{"compound": "hexagonal RbZn4SbO7", "space_group": "P6_3mc", "method": "r2SCAN", "distance to the next valence band [eV]": 0.00}
{"compound": "TlBr2F", "space_group": "C2/m", "method": "r2SCAN+rVV10", "formation energy [eV per atom]": -1.03}
{"compound": "orthorhombic La3Zn3Ge2", "space_group": "Cmcm", "method": "r2SCAN", "unscreened plasma energy of free electrons [eV]": 2.01, "least unscreened plasma energy over polarisations [eV]": 1.58, "lowest plasmon [eV]": 12.69, "sunlight absorbed by an opaque piece [%]": 50, "daylight through a 10 nm film [%]": 28, "width of hyperbolic range [eV]": 0.00}
{"compound": "tetragonal ZrFeP", "space_group": "P4/nmm", "method": "r2SCAN", "states at the Fermi level [per eV per atom]": 0.27}
{"compound": "trigonal La6Al2GeS14", "space_group": "P3", "method": "r2SCAN+SOC", "valence split off energy [eV]": 0.14, "valence spin splitting [meV]": 0.00, "conduction spin splitting [meV]": 3}
{"compound": "hexagonal Zr3Ti3CoAs2", "space_group": "P-62m", "method": "r2SCAN", "plasma frequency [eV]": 2.77, "rms Fermi velocity [×10⁵ m/s]": 2.25, "resistivity times mean free path [×10⁻¹⁶ Ω m²]": 15.4, "lowest plasma frequency [eV]": 1.84, "highest plasma frequency [eV]": 4.03, "resistivity times mean free path along best axis [×10⁻¹⁶ Ω m²]": 7.42}
{"compound": "orthorhombic Ti4AgN2", "space_group": "Cmcm", "method": "r2SCAN", "nearest neighbours (Ti–N) [Å]": 2.05, "nearest neighbours (Ti–Ag) [Å]": 2.63}
{"compound": "Mg7Cu", "space_group": "P-6m2", "method": "r2SCAN", "volume [Å³ per atom]": 20.4}
{"compound": "triclinic Mg2FeV3O11", "space_group": "P-1", "method": "r2SCAN+U", "field gradient Vzz (Fe) [×10²¹ V/m²]": 5.10, "field gradient's asymmetry (Fe)": 0.55}
{"compound": "hexagonal CaNi3AlB", "space_group": "P6/mmm", "method": "r2SCAN", "colour CIELAB (L*)": 78, "colour CIELAB (a*)": -1, "colour CIELAB (b*)": 13, "colour CIELAB (C*)": 13}
{"compound": "orthorhombic Y4N2S3", "space_group": "Pnnm", "method": "r2SCAN", "formation energy [eV per atom]": -2.20}
{"compound": "Cs3(HSeO4)(SeO4)", "space_group": "P21/m", "method": "r2SCAN", "mean electron effective mass [electron masses]": 0.63}
{"compound": "orthorhombic Y2ZnSnGe", "space_group": "Pmmn", "method": "r2SCAN", "bulk modulus [GPa]": 71}
{"compound": "Rb4AgBr3", "space_group": "Cmmm", "method": "r2SCAN+rVV10 shifted to the HSE06 gap", "refractive index at long wavelengths": 1.81, "electronic permittivity": 3.27, "refractive index at 589 nm": 1.99, "birefringence at long wavelengths": 0.048, "birefringence at 589 nm": 0.194, "onset of direct absorption at 1 per μm [eV]": 2.53}
{"compound": "monoclinic K2PuI4Cl2", "space_group": "C2/m", "method": "r2SCAN+U", "mean Bader charge (K) [e]": 0.89, "mean Bader charge (Pu) [e]": 2.00, "mean Bader charge (I) [e]": -0.60, "mean Bader charge (Cl) [e]": -0.69}
{"compound": "YAgGa2", "space_group": "Cmcm", "method": "r2SCAN", "quadrupole coupling size (Ga) [MHz]": 10.5, "highest NQR line (Ga) [MHz]": 5.25}